First-principles data

| Formula | Space group | System | Functional | Remark | Result |
|---|---|---|---|---|---|
| 3C-SiC | - | Cr-on-Si substitution, 3C polytype, charge +1, spin 1/2, about D2d symmetry, nucleus: Cr with 4 C at 1.89 to 1.90 Å, part of the defect and with the most spin | HSE06 hybrid DFT | - | local spin population from Voronoi analysis 1.263 electrons; s-orbital spin population in the atom's PAW sphere 0.013 electrons; p-projected spin magnetization within the atom's PAW sphere -0.010 electrons; integrated d spin density inside the atomic PAW sphere 1.245 electrons |
| hexagonal La2O3 | - | defect pair of an interstitial H atom and an O vacancy, charge -3, spin 1, on the O site with 4 La at a mean 2.39 Å, about C3v symmetry, nucleus: La with 1 H at 2.29 Å and 6 O at 2.39 to 3.01 Å, with the most spin, mean of 3 alike | DD-PBE0 on HSE06 geometries | not fully relaxed | local spin population from Voronoi analysis 0.215 electrons |
| diamond cubic Si | Fd-3m | defect pair of an interstitial N atom and a substitutional Bi atom, charge +1, spin 1/2, about Cs symmetry, nucleus: Si with 3 Si at 2.34 Å and 1 Bi at 2.71 Å, 6.0 Å from the atom with the most spin | HSE06 hybrid DFT | sensitive to the k-mesh | local spin population from Voronoi analysis 0.174 electrons; s-orbital spin population in the atom's PAW sphere 0.009 electrons; p-projected spin magnetization within the atom's PAW sphere 0.065 electrons |
| monoclinic HfO2 | P21/c | defect pair of an Y-on-Hf substitution and a Ta-on-Hf substitution, charge -1, spin 1/2, about C1 symmetry, nucleus: Ta with 7 O at 2.00 to 2.24 Å, part of the defect and with the most spin | DD-PBE0 on HSE06 geometries | - | local spin population from Voronoi analysis 0.670 electrons |
| diamond-cubic Ge | Fd-3m | substitutional Ta atom, at the measured lattice, charge -1, spin 1, about Td symmetry, nucleus: Ge with 4 Ge at 2.44 to 2.45 Å, 4.03 Å from the atom with the most spin, mean of 12 alike | PBEsol on HSE06 geometries | - | local spin population from Voronoi analysis 0.018 electrons |
| HfZrO4 | Pc | C on O's site next to La on Hf's site, polar orthorhombic phase, Hf and Zr in alternate (001) planes, charge 0, spin 1/2, on the O site with 2 Hf and 2 Zr at a mean 2.19 Å, about C1 symmetry, nucleus: Hf with 6 O at 2.00 to 2.30 Å and 1 C at 2.17 Å, 2.17 Å from the atom with the most spin | r2SCAN on HSE06 geometries | this charge is never the stable one | local spin population from Voronoi analysis 0.019 electrons |
| zinc-blende GaP | F-43m | defect pair of a Ga vacancy and a S-on-P substitution, charge 0, spin 1, about C3v symmetry, nucleus: Ga with 4 P at 2.36 to 2.38 Å, 2.36 Å from the atom with the most spin, mean of 6 alike | HSE06 hybrid DFT | - | local spin population from Voronoi analysis 0.018 electrons; s-orbital spin population in the atom's PAW sphere -0.001 electrons; p-projected spin magnetization within the atom's PAW sphere 0.009 electrons; integrated d spin density inside the atomic PAW sphere 0.009 electrons |
| zinc-blende InP | - | Ga-on-P substitution, charge +3, spin 1/2, about Cs symmetry, nucleus: In with 4 P at 2.53 to 2.63 Å, 3.66 Å from the atom with the most spin, mean of 2 alike | PBEsol on HSE06 geometries | this charge is never the stable one | local spin population from Voronoi analysis 0.004 electrons |
| C | Fd-3m | S on C's site next to S on C's site, charge +1, spin 1/2, about C2h symmetry, nucleus: C with 4 C at 1.52 to 1.55 Å, 3.91 Å from the atom with the most spin, mean of 4 alike | r2SCAN on HSE06 geometries | - | local spin population from Voronoi analysis 0.007 electrons |
| anatase TiO2 | I41/amd | defect pair of an Y-on-Ti substitution and a F-on-O substitution, charge +1, spin 1/2, about C2v symmetry, nucleus: F with 2 Ti at 2.16 to 2.18 Å and 1 Y at 2.22 Å, part of the defect, 4.55 Å from the atom with the most spin | HSE06 hybrid DFT | a lower, rearranged state exists | local spin population from Voronoi analysis -0.001 electrons |
| cubic GaAs | - | defect pair of a Ga vacancy and a B-on-Ga substitution, charge -2, spin 1/2, about Cs symmetry, nucleus: Ga with 4 As at 2.45 to 2.49 Å, 6.1 Å from the atom with the most spin, mean of 2 alike | HSE06 hybrid DFT | - | local spin population from Voronoi analysis 0.017 electrons; s-orbital spin population in the atom's PAW sphere 0.003 electrons; p-projected spin magnetization within the atom's PAW sphere 0.012 electrons; integrated d spin density inside the atomic PAW sphere 0.001 electrons |
| alpha-Al2O3 | R-3c | interstitial Rh, charge +2, spin 1/2, about Ci symmetry, nucleus: Rh with 6 O at 2.01 to 2.16 Å and 2 Al at 2.27 to 2.28 Å, part of the defect and with the most spin | HSE06 hybrid DFT | - | local spin population from Voronoi analysis 0.711 electrons; s-orbital spin population in the atom's PAW sphere 0.003 electrons; p-projected spin magnetization within the atom's PAW sphere -0.004 electrons; integrated d spin density inside the atomic PAW sphere 0.716 electrons |
| monoclinic ZrO2 | - | Se-on-O substitution, charge +3, spin 1/2, on the O site with 3 Zr at a mean 2.09 Å, about C1 symmetry, nucleus: Se with 2 O at 1.90 to 2.04 Å and 4 Zr at 2.58 to 3.03 Å, part of the defect and with the most spin | DD-PBE0 on HSE06 geometries | this charge is never the stable one | local spin population from Voronoi analysis 0.474 electrons |
| zircon-type HfSiO4 | - | defect pair of a Si vacancy and a Ti-on-Hf substitution, charge -3, spin 1/2, about Cs symmetry, nucleus: Ti with 6 O at 1.75 to 2.39 Å, part of the defect, 3.73 Å from the atom with the most spin | PBEsol on HSE06 geometries | - | local spin population from Voronoi analysis 0.004 electrons |
| alpha-quartz SiO2 | P3221 | Ga on Si's site next to Zr on Si's site, charge 0, spin 1/2, about C1 symmetry, nucleus: Si with 4 O at 1.61 to 1.63 Å, 3.21 Å from the atom with the most spin | r2SCAN on HSE06 geometries | HSE06, which gave the structure, may spread the hole too far | local spin population from Voronoi analysis 0.000 electrons |
| tetragonal rutile SnO2 | - | Ru-on-Sn substitution, charge +1, spin 3/2, about D2h symmetry, nucleus: Sn with 6 O at 2.06 to 2.13 Å, 3.74 Å from the atom with the most spin, mean of 4 alike | DD-PBE0 on HSE06 geometries | - | local spin population from Voronoi analysis 0.002 electrons |